At the HSE06 ΔSCF on r2SCAN geometries level, an In atom (with a share of the trapped electrons; neighbours O at 2.02, 2.14 and 2.19 Å; nearest metal Ga at 2.77 Å; 2.6 Å from the defect) at interstitial H (charge -1; as a hydroxyl; nearest metals In at 2.6 Å, In at 2.6 Å, Zn at 2.7 Å, In at 2.8 Å and In at 2.8 Å) in amorphous phase of In-Ga-Zn-O with 4:1:1 cation stoichiometry (remark: not checked against measurements; a learned potential made the glass; metals trap two of the electrons, and in HSE06 such forms are almost never as stable as charge +1; without the cell's charged background, about 0.2 eV higher per unit of positive charge) shows an indium 3d core-level binding energy minus its mean value in the film without defects of -0.37 eV.
According to HSE06//r2SCAN+rVV10, initially bare monoclinic ZrO2(-111), after replacing 0.8 O per nm² by 2 Br each (1.33 nm² cell) has a ΔV_vac relative to the unmodified surface, referenced to the bulk-like potential in the slab interior of 0.45 eV.
According to r2SCAN+rVV10 on rescaled r2SCAN geometries, the H–vacancy complex in Ti in P6₃/mmc, no. 194 (H next to 5 Ti, including the vacancy's formation, H taken from H2 gas) (remark: not checked against measurements) has a solution energy E_sol excluding zero-point energy of 1.57 eV and an E_sol incl. r2SCAN ZPE of 1.63 eV.
According to PBEsol ΔSCF on r2SCAN+rVV10 geometries, an O atom (in CO; bonded to C) of the adsorbed product of the step Ru(dmbd)(CO)3 → Ru(dmbd)(CO)2* + CO* (dmbd = 2,3-dimethylbutadiene) on bare Al(111) (coverage 0.91 per nm²) (remark: not checked against measurements; the product may have lower forms) has a ΔBE(O 1s) vs. O bonded to C in Ru(dmbd)(CO)₃(g) (adsorbate-free surface work function added) of -2.50 eV.
At the r2SCAN on r2SCAN+rVV10 geometries level, the reaction Si-N + HCl → Si-Cl + H-N of one molecule with one Si-N bond in amorphous SiOCN containing 11 atomic percent hydrogen (modeled as Si₄₀O₄₀N₁₈C₁₀H₁₄) (at one 1.72 Å bond picked for a low transition state, with the attacked Si bonded to 1 O and 3 N, and the leaving N to 1 H and 2 Si at angles of 116° and 116° to the bond) (remark: barely checked against measurements; the glass is a bond-switching model; probably about 0.2 eV too low, to judge by coupled cluster on molecules; the highest of 2 saddles; the attacked bond doesn't fully break) shows a transition state energy ETS (referenced to the free gas and pristine glass) of -0.22 eV and a reaction barrier measured from the molecule's most stable state beside the bond of 0.07 eV.
According to rev-vdW-DF2 on r2SCAN+rVV10 geometries, one nickel atom on free-standing graphene with a six-atom hole (one ring) whose 6 rim atoms each carry one hydrogen atom (remark: not checked against measurements) has an activation energy for penetration of the sheet from the site where it lands of 0.88 eV.
At the scalar-relativistic Hartree-Fock level, an isolated pair of neutral C and Cu atoms (lowest electronic state found, head-on collision, by centre-of-mass energy) (remark: not checked against measurements) shows an apsis of the collision at 1 eV of 1.489 Å, an apsis of the collision at 3 eV of 1.371 Å, an apsis of the collision at 10 eV of 1.162 Å, an apsis of the collision at 30 eV of 0.935 Å, an apsis of the collision at 100 eV of 0.703 Å and an apsis of the collision at 300 eV of 0.528 Å.
According to rev-vdW-DF2//r2SCAN+rVV10, aniline adsorbed on GaN(0001), with OH on three in four of the top Ga atoms and H2O on the rest (1.05 nm² cell) (remark: not checked against measurements; the polar slab has an unscreened field; the slab has a lower form) has an adsorption energy of the intact molecule, negative when bound of -0.67 eV.
According to HSE, N on O's site in Si2N2O in Cmc21 (charge 0, spin 1/2, about Cs symmetry, nucleus: N with 2 Si at 1.70 Å, part of the defect and with the most spin) has an isotropic hyperfine parameter A_iso of ¹⁴N of 25.9 MHz, an axial part b of the ¹⁴N hyperfine interaction (A∥ = a_iso + 2b) of 37.9 MHz, a ¹⁴N NQCC of 5.48 MHz, an asymmetry parameter η of 0.51, a net unpaired spin inside the atomic Voronoi polyhedron of 0.825 electrons and a s-projected spin magnetization within the atom's PAW sphere of 0.019 electrons.
According to r2SCAN-D4//ωB97X-D3(BJ), the process FeOF₂(g) + e⁻ → FeOF(g) + F⁺(g) + 2e⁻ (remark: not checked against measurements; the double hybrid and the other functionals disagree; a ground state's spin is unsure) has a thermochemical threshold at 0 K of 21.58 eV.
According to r2SCAN+rVV10//rev-vdW-DF2, the reaction PH* → H* + P* on Ir(111) (remark: not checked against measurements) has a ΔE_rxn (species adsorbed separately) of -0.56 eV.
According to r2SCAN+rVV10, a surface O atom (bonded to Al, and to Si of the adsorbate; 1.0 Å above the adsorbate-free surface's top heavy atom) beside reacted SiHCl3 (split into Cl2HSi (on Al and O) and Cl (on Al)) on clean α-Al₂O₃(0001) slab (coverage 0.73 per nm²) (remark: other products may be lower) has an oxygen–aluminum bond length of 1.84 Å and an interatomic distance of the O-Si bond (substrate to adsorbate) of 1.58 Å.
According to r2SCAN+rVV10, an unsupported (-111) nanosheet comprising 5 cationic layers of m-HfO₂ (P21/c) (with 4 × (O replaced by 2 F) on each face per 44 Å² cell) (remark: not checked against measurements) has a mean bond length of F bound to 3 cations (inside the film) of 2.29 Å and a mean Bader charge of F bound to 3 cations (inside the film) of -0.79 e.
According to r2SCAN+rVV10, a freestanding (001)-oriented rutile GeO₂ (P42/mnm) film 10 cation layers thick (bare) (remark: not checked against measurements) has an ECoN in cation layer 1 from the surface (mean of both sides) of 4.0, an ECoN in cation layer 2 from the surface (mean of both sides) of 5.8, an ECoN in cation layer 3 from the surface (mean of both sides) of 5.9, an ECoN in cation layer 4 from the surface (mean of both sides) of 6.0 and an ECoN in cation layer 5 from the surface (mean of both sides) of 6.0.
According to GGA-PBEsol, Hf at the Cu(111)/TiN(111) coincidence interface with N-terminated TiN (one solute atom per 0.66 nm², matched at 4:3 surface cells, rotated by 30°, TiN strained by -2.4% and -2.4%) (remark: the same calculation in r2SCAN missed its lab check; an idealized interface, with no sites tried inside the TiN; the two sides sheared, so it depends on the coverage) has an effect of solute on work of separation, per solute atom, Rice-Wang (positive = cohesion-enhancing, negative = embrittling), TiN-side fracture surface carrying the solute of -1.76 eV.
According to transition-state theory on r2SCAN+rVV10, the reaction O-H* + MoO2Cl2 → O-MoO2Cl* + HCl at a full inhibitor layer of butyl(dimethylamino)dimethylsilane (bound by SiMe2(nBu)(NMe2) + H* → SiC6H15* + C2H7N; 2.1 per nm²) on amorphous SiO₂ with 4.1 OH/nm² (1.45 nm² cell, gas at 10 Pa) (remark: not checked against measurements; one patch of a glass that a learned potential made; the slab has a lower form; with estimated vibrations) has a log10(r_net / s⁻¹) per site at 250 °C, competing reactions neglected of -4.3, a log10(r_net / s⁻¹) per site at 400 °C, competing reactions neglected of -3.4 and a log10(r_net / s⁻¹) per site at 550 °C, competing reactions neglected of -2.8.